Computed values

| formula | space group | functional | formation enthalpy [eV/atom] |
|---|---|---|---|
| Ca3Hf2Se7 | #139 | r2SCAN | -1.63 |